formula; symmetry; case; method; remark; result
Cu7Fe; Fm-3m, No. 225; -; MS-PBEl; not the ground state; "density of states within about 0.2 eV of the Fermi energy 0.779 states/eV per atom; spin polarization near EF -65.93 %; largest single-site spin moment (m_max) 2.537 Bohr magnetons"
trigonal barium disilicide; P-3m1, No. 164; +1.5% equibiaxial strain in (11-20), other strain components zero; MS1; -; "density of states within about 0.2 eV of the Fermi energy 0.196 states/eV per atom; mean Fermi velocity ⟨vF⟩ 5.519 10⁵ m/s; E_strain 4.151 meV atom⁻¹; average of the two in-plane principal stresses (tension taken as positive) 1.821 GPa"
WCo3; Pm-3n, No. 223; -; PBEsol; -; "density of states within about 0.2 eV of the Fermi energy 1.078 states/eV per atom; spin polarization near EF -77.54 %; VRH shear modulus G 74.29 GPa; E_VRH 204.7 GPa; elastic tensor component C11 470.4 GPa; elastic tensor component C12 184.3 GPa"
Ba2HfNbO6; Fm-3m; +2% biaxial strain in the (111) plane; PBEsol; -; "density of states within about 0.2 eV of the Fermi energy 0.227 states/eV per atom; E_strain 10.03 meV atom⁻¹; average of the two in-plane principal stresses (tension taken as positive) 5.888 GPa"
HfVSb; I4/mmm; +1% biaxial strain in the (110) plane, other dimensions held; PBEsol; -; "density of states within about 0.2 eV of the Fermi energy 0.570 states/eV per atom; E_strain 4.324 meV atom⁻¹; average of the two in-plane principal stresses (tension taken as positive) 3.559 GPa"
NbSi2O6; P-31m; -; TPSS; -; density of states within about 0.2 eV of the Fermi energy 0.611 states/eV per atom
Nb3Au2; I4/mmm; +3% uniaxial strain along [001]; r2SCAN; -; "density of states within about 0.2 eV of the Fermi energy 0.687 states/eV per atom; E_strain 8.457 meV atom⁻¹; stress along the uniaxial loading direction (positive for tension) 4.916 GPa"
Pb2CaNSb; P4/mmm; -; HSE06; -; density of states within about 0.2 eV of the Fermi energy 0.210 states/eV per atom
PtPd2Al; P4/mmm, No. 123; keeping the PtPd2In lattice; LAK; -; "density of states within about 0.2 eV of the Fermi energy 0.815 states/eV per atom; mean Fermi velocity ⟨vF⟩ 3.594 10⁵ m/s"
Ta3W2Mo3; Immm, No. 71; under uniaxial strain of +1.6% in the [010] direction; r2SCAN; -; "density of states within about 0.2 eV of the Fermi energy 0.457 states/eV per atom; E_strain 3.461 meV atom⁻¹; stress along the uniaxial loading direction (positive for tension) 4.139 GPa"
PtRhCo8; P4/m, No. 83; biaxial ε∥ = +2%, (001) plane; PBEsol; -; "density of states within about 0.2 eV of the Fermi energy 1.215 states/eV per atom; spin polarization near EF -64.51 %; largest single-site spin moment (m_max) 1.703 Bohr magnetons; average of the two in-plane principal stresses (tension taken as positive) 4.690 GPa"
V2FeIr3; Cmmm, No. 65; -; r2SCAN+rVV10; doubtful; "density of states within about 0.2 eV of the Fermi energy 0.601 states/eV per atom; spin polarization near EF -35.40 %; largest single-site spin moment (m_max) 2.841 Bohr magnetons"
ordered CdGe0.5Si0.5As2; I-42m, No. 121; keeping the Cd2SnSiAs4 lattice; HSE06; -; density of states within about 0.2 eV of the Fermi energy 0.052 states/eV per atom
vanadium(III) bromide; C2/m, No. 12; -; LDA; -; "density of states within about 0.2 eV of the Fermi energy 0.986 states/eV per atom; spin polarization near EF 100 %; largest single-site spin moment (m_max) 2.161 Bohr magnetons"
Hf2CrSi6; C222; -; PBEsol; -; density of states within about 0.2 eV of the Fermi energy 0.319 states/eV per atom
Cr3Au5; Cmmm; -3% biaxial strain in the (001) plane; PBEsol; not the ground state; "density of states within about 0.2 eV of the Fermi energy 0.769 states/eV per atom; spin polarization near EF 38.22 %; largest single-site spin moment (m_max) 3.521 Bohr magnetons; E_strain 19.00 meV atom⁻¹; average of the two in-plane principal stresses (tension taken as positive) -6.525 GPa"